With PBEsol on HSE06 geometries, we obtain for a Ti substitutional on Al neighboring a Ge substitutional on Al in wurtzite aluminium nitride (P6_3mc, hexagonal) (charge +1, spin 1/2, about Cs symmetry, nucleus: Al with 4 N at 1.87 to 1.90 Å, 3.16 Å from the atom with the most spin, mean of 2 alike) an aluminum-27 nuclear quadrupole coupling eQV_zz/h of 2.03 MHz and a ∫(ρ↑ − ρ↓) dV over the atom's Voronoi cell of 0.004 electrons.